Computed values

| Formula | Space group | Theory | Remark | Maximum zone-center phonon frequency (no LO-TO splitting) [1/cm] |
|---|---|---|---|---|
| In₂CuCoNi₂ | P3m1, #156 | MACE-MPA-0 (machine-learned potential) | without LO-TO splitting | 216 |
| Rb2SiSb2 | Ibam | PBEsol | without LO-TO splitting | 356 |
| Zn₃Hg₃CdTe₇ | R3m, #160 | Stillinger-Weber (force field) | without LO-TO splitting | 268 |
| CrIn12 | Im-3 | SevenNet-l3i5 (machine-learned potential) | not the ground state; without LO-TO splitting | 114 |
| FeWV₂ | Fm-3m, #225 | HSE06 | without LO-TO splitting | 272 |
| CuMgRbTe₂ | I-4m2, #119 | AM05 | without LO-TO splitting | 287 |
| PtRuTaMg | F-43m, #216 | MACE-MPA-0 (machine-learned potential) | without LO-TO splitting | 310 |
| CuPtZr₃Hf₃ | R3, #146 | HSE06 | without LO-TO splitting | 228 |